a-Si₃N₄ surface bearing 4.3 NH₂ groups and 4.3 NH groups per nm², reaction N-H* + APTES → N-Si(OEt)2(C3H8N)* + EtOH (APTES = (3-aminopropyl)triethoxysilane), slab cell with a surface area of 1.16 nm² by HSE06-D3(BJ)//r²SCAN+rVV10 (remark: r2SCAN+rVV10 missed its lab check on barriers; a higher saddle may lie on the way; an unconfirmed saddle; its edge-sharing tetrahedra may be unusually reactive; one patch of a glass that a learned potential made; the slab has a lower form) -> transition-state energy (relative to the separated reactants) 0.10 eV
clean TiN(100), tricarbonyl(cycloheptatriene)molybdenum adsorbed on a full inhibitor layer of acetylacetone (enol) (bound by Hacac → C5H7O2* + ½ H2; 3.4 per nm²), 1.78 nm² surface unit cell, gas-phase pressure of 10 Pa by transition-state theory on optB88-vdW//r²SCAN+rVV10 (remark: not checked against measurements; its electronic state is in doubt; with estimated vibrations) -> log10 of the equilibrium fractional coverage by the intact molecule, ignoring reactions (250 °C) -7.6
amorphous MoO3 with 4.1 OH per nm² (a model of molybdenum's native oxide), reaction Ru(EtCp)2 → C14H17Ru* + H* (by C-H scission; Ru(EtCp)2 = bis(ethylcyclopentadienyl)ruthenium) at a full inhibitor layer of aniline (bound by aniline + OH* → C6H6N* + H2O; 2.7 per nm²), 1.46 nm² cell, gas at 10 Pa by transition-state theory on HSE06-D3(BJ)//r²SCAN+rVV10 (remark: not checked against measurements; from a constrained structure, not a true saddle; one patch of a glass that a learned potential made; with estimated vibrations) -> Arrhenius activation energy of the reaction from the adsorbed state (250 °C) 1.56 eV, log10 of the rate constant of the reaction from the adsorbed state in s⁻¹ (250 °C) -1.5, log10 of the reverse rate constant in s⁻¹ (250 °C) 2.2, log10 of the forward rate per site in s⁻¹, ignoring the reverse reaction (250 °C) -6.7
amorphous HfO₂ with 6.7×10¹⁴ OH/cm², reaction [C6H6N]* + GaCl3 → Cl* + [C6H6N]GaCl2 at a full inhibitor layer of aniline (bound by aniline + OH* → C6H6N* + H2O; 4.2 per nm²), 1.19 nm² surface unit cell, gas-phase pressure of 10 Pa by transition-state theory on optB88-vdW//r²SCAN+rVV10 (remark: not checked against measurements; from a constrained structure, not a true saddle; in the adsorbed product the ligand only bridges to the surface; one patch of a glass that a learned potential made; the top may be a constrained point on the way into the layer; with estimated vibrations) -> log10 of the reverse rate constant in s⁻¹ (250 °C) 2.6
clean NiAl(110), tetrakis(ethylmethylamido)hafnium adsorbed, slab cell with a surface area of 0.92 nm² by transition-state theory on optB88-vdW//r²SCAN+rVV10 (remark: not checked against measurements; crowded by its periodic images) -> Arrhenius activation energy of molecular desorption (250 °C) 2.15 eV, log10 of the rate constant of molecular desorption in s⁻¹ (150 °C) -2.4, log10 of the rate constant of molecular desorption in s⁻¹ (250 °C) 2.6, log10 of the rate constant of molecular desorption in s⁻¹ (350 °C) 5.9, log10 of the rate constant of molecular desorption in s⁻¹ (450 °C) 8.3
clean W(110) surface, reaction SiH2I2 → SiH2I* + I* at a full inhibitor layer of butanethiol (bound by BuSH → C4H9S* + ½ H2; 6.1 per nm²), less one molecule per cell,, slab cell with a surface area of 1.48 nm² by r²SCAN+rVV10 (remark: not checked against measurements; a product has no bond to the surface, and might desorb; other bonds change too; the inhibitors move aside, over an unknown barrier; the reference layer relaxed to a lower form) -> reaction energy (from the separated reactants to the adsorbed products) -2.90 eV
bare cubic-phase TaN(100) with a distortion, reaction RuCpEt(CO)2 → C9H9O2Ru* + H* (by C-H scission, with the H going to the surface's N; RuCpEt(CO)2 = dicarbonyl(cyclopentadienyl)(ethyl)ruthenium), slab cell with a surface area of 1.54 nm² by optB88-vdW//r²SCAN+rVV10 (remark: r2SCAN+rVV10 missed its lab check on barriers; a structure isn't fully relaxed; its electronic state is in doubt; the ideal slab's distortion is peculiar to this cell) -> activation barrier (from the adsorbed state) 1.66 eV, transition-state energy (relative to the separated reactants) -0.99 eV
a-SiO₂ surface covered with fluorine at 4.1 atoms/nm², (1-ethyl-1,4-cyclohexadiene)(ethylbenzene)ruthenium adsorbed, 1.45 nm² surface unit cell, gas-phase pressure of 10 Pa by transition-state theory on HSE06-D3(BJ)//r²SCAN+rVV10 (remark: not checked against measurements; crowded by its periodic images; one patch of a glass that a learned potential made; the slab has a lower form) -> log10 of the equilibrium fractional coverage by the intact molecule, ignoring reactions (250 °C) -5.9
clean Cu(111) surface, reaction [C6H6N]* + RuCpEt(CO)2 → Et* + [C6H6N]Ru(C5H5)(CO)2 (RuCpEt(CO)2 = dicarbonyl(cyclopentadienyl)(ethyl)ruthenium) at a full inhibitor layer of aniline (bound by aniline → C6H6N* + ½ H2; 5.4 per nm²), 1.48 nm² surface unit cell, gas-phase pressure of 10 Pa by transition-state theory on rev-vdW-DF2//r²SCAN+rVV10 (remark: not checked against measurements; a surface atom is drawn up, over an unknown barrier; an inhibitor lifts off the surface, over an unknown barrier; from a constrained structure, not a true saddle; the final products' energy is unknown; with estimated vibrations) -> log10 of the net rate per site in s⁻¹, ignoring competing reactions (150 °C) -36.0, log10 of the net rate per site in s⁻¹, ignoring competing reactions (250 °C) -29.4, log10 of the net rate per site in s⁻¹, ignoring competing reactions (350 °C) -25.0
clean Ru(0001) surface, reaction Ru(tmm)(CO)3 → C7H5O3Ru* + H* (by C-H scission; Ru(tmm)(CO)3 = tricarbonyl(trimethylenemethane)ruthenium) at a full inhibitor layer of 1-hexene (bound by BuCHCH2 → C6H11* + ½ H2; 4.4 per nm²), slab cell with a surface area of 1.57 nm² by rev-vdW-DF2//r²SCAN+rVV10 (remark: not checked against measurements; the inhibitors move aside, over an unknown barrier) -> reaction energy (from the separated reactants to the adsorbed products) 1.25 eV
clean Mo(110) surface, reaction MoO2Br2 → MoO2Br* + Br* at a full inhibitor layer of acetylacetone (enol) (bound by Hacac → C5H7O2* + ½ H2; 3.3 per nm²), slab cell with a surface area of 1.54 nm² by optB88-vdW//r²SCAN+rVV10 (remark: not checked against measurements; from a constrained structure, not a true saddle; the inhibitors move aside, over an unknown barrier; the top may be a constrained point on the way into the layer) -> transition-state energy (relative to the separated reactants) 1.39 eV
GaN(0001) with 0.75 ML OH + 0.25 ML H₂O on the surface Ga atoms, reaction O-H* + Ru(tmm)(CO)3 → O-Ru(CO)3(tmm·H)* (Ru(tmm)(CO)3 = tricarbonyl(trimethylenemethane)ruthenium), 1.05 nm² surface unit cell, gas-phase pressure of 10 Pa by transition-state theory on optB88-vdW//r²SCAN+rVV10 (remark: r2SCAN+rVV10 missed its lab check on sticking probabilities; other bonds change too; the polar slab has an unscreened field; the slab has a lower form; with estimated vibrations) -> Arrhenius activation energy of the reaction from the adsorbed state (250 °C) 1.19 eV, log10 of the rate constant of the reaction from the adsorbed state in s⁻¹ (250 °C) 0.5, log10 of the forward rate per site in s⁻¹, ignoring the reverse reaction (250 °C) -7.5
amorphous Al₂O₃ with 7.2×10¹⁴ OH/cm², reaction O-[C10H23Si]* + MoO2Cl2 → O-MoOCl2(O[C10H23Si])* at a full inhibitor layer of (dimethylamino)dimethyl(octyl)silane (bound by SiMe2(nOct)(NMe2) + H* → SiC10H23* + C2H7N; 2.7 per nm²), slab cell with a surface area of 1.11 nm² by r²SCAN+rVV10 (remark: an unconfirmed saddle; one patch of a glass that a learned potential made; the slab has a lower form) -> Bader charge of the reacting Si atom at the transition state 2.98 e, Bader charge of the reacting Mo atom at the transition state 2.56 e
amorphous WO3 with 4.1 OH per nm² (a model of tungsten's native oxide), carrying the product of O-H* + Ru(acac)2(CO)2 → O-Ru(acac)(CO)2* + Hacac, reaction Ru(acac)(CO)2* + H2 → RuH(CO)2* + Hacac, slab cell with a surface area of 1.46 nm² by r²SCAN+rVV10 (remark: not checked against measurements; one patch of a glass that a learned potential made; the precursor's own reaction is doubtful) -> reaction energy (from the separated reactants to the adsorbed products) 0.11 eV, reaction energy (from the separated reactants to the separated products) 0.67 eV, desorption energy of the gaseous product 0.56 eV
clean Co(0001) surface, reaction Ru(tmm)(CO)3 → Ru(tmm)(CO)2* + CO* (Ru(tmm)(CO)3 = tricarbonyl(trimethylenemethane)ruthenium) at a full inhibitor layer of butanal (bound by butanal → C4H7O* + ½ H2; 6.1 per nm²), less one molecule per cell,, 1.47 nm² surface unit cell, gas-phase pressure of 10 Pa by transition-state theory on rev-vdW-DF2//r²SCAN+rVV10 (remark: not checked against measurements; a spectator ligand has slipped on or left its metal; from a constrained structure, not a true saddle; the inhibitors move aside, over an unknown barrier; the product can fall back, so it assumes a further step that takes 1 s; the reference layer relaxed to a lower form; the top may be a constrained point on the way into the layer; with estimated vibrations) -> log10 of the net rate per site in s⁻¹, ignoring competing reactions (150 °C) -31.9, log10 of the net rate per site in s⁻¹, ignoring competing reactions (250 °C) -26.1, log10 of the net rate per site in s⁻¹, ignoring competing reactions (350 °C) -22.2
AlN(0001), with NH2 on three in four of the top Al atoms and NH3 on the rest, carrying the product of Mo(cht)(CO)3 → Mo(cht)(CO)2* + CO, H2 adsorbed, 1.00 nm² surface unit cell, gas-phase pressure of 10 Pa by transition-state theory on r²SCAN+rVV10 (remark: not checked against measurements; the polar slab has an unscreened field) -> log10 of the equilibrium fractional coverage by the intact molecule, ignoring reactions (250 °C) -7.2
amorphous Ta2O5 with 4.7 OH per nm², carrying the product of Ru(chd)(CO)3 → Ru(chd)(CO)2* + CO, H2 adsorbed, 1.27 nm² cell by r²SCAN+rVV10 (remark: one patch of a glass that a learned potential made; the precursor's own reaction is doubtful; the slab has a lower form) -> shortest distance from the molecule's H to the surface's Ta 3.42 Å, net Bader charge of the adsorbed molecule 0.00 e
hydroxylated monoclinic ZrO2(-111), with 4.5 bridging OH per nm², carrying the product of O-H* + MoO2(acac)2 → O-MoO2(acac)* + Hacac, reaction MoO2(acac)* + H2 → (MoO2(acac)·H2)* (with its H-H bond parted), 1.33 nm² surface unit cell, gas-phase pressure of 10 Pa by transition-state theory on r²SCAN+rVV10 (remark: not checked against measurements; a lower path may exist; with estimated vibrations) -> log10 of the prefactor of the reaction from the adsorbed state in s⁻¹ (250 °C) 11.9, log10 of the rate constant of the reaction from the adsorbed state in s⁻¹ (250 °C) -6.0